Calculated properties

Ag1 In1 Se3 Zn1 [No. 20], carriers: holes by hybrid DFT (HSE06) => hole mass in HSE06, in the lightest direction 0.51 mₑ, hole mass in HSE06, in the heaviest direction 0.85 mₑ, assured density-of-states mass of the holes in HSE06 0.60 mₑ, complexity factor of the holes in HSE06 0.9, assured complexity factor of the holes in HSE06 0.9, least vertical distance from the holes' band to the next, near its edge, in HSE06 0.03 eV
O10 Sn4 Ti1 [No. 113], carriers: holes by hybrid DFT (HSE06) => hole mass in HSE06, in the lightest direction 1.92 mₑ, assured density-of-states mass of the holes in HSE06 2.68 mₑ, complexity factor of the holes in HSE06 0.9, assured complexity factor of the holes in HSE06 0.9, least vertical distance from the holes' band to the next, near its edge, in HSE06 0.39 eV